Formula	Case	Theory	Remark	Energy change from the bare film (per H2O taken up, negative if favorable) [eV]
a free-standing (011) film of 8 cation layers cut from polar orthorhombic (Pca21) ZrO2	polar axis c, with 5 H2O taken up on each face per 38 Å² cell	PBEsol on r2SCAN+rVV10 geometries	the same calculation in r2SCAN+rVV10 missed its lab check; includes the effect of the field from its faces' net charge; rough, as the bare film leaves this phase	-0.918